Computed values

formula, space group, method, average electron effective mass [mₑ]
Ca1 Ge1 Te2, R-3m, HSE06 hybrid DFT, 0.21